Simulation summary

crystal & space group & functional & lowest zone-center optical phonon frequency (negative if imaginary) [cm⁻¹] \\
\hline
Ti3Mo & Fm-3m & DFT (PBE) & 102.2 \\
MgCd2ZnSe4 & I-4 & DFT (PBE) & 49.91 \\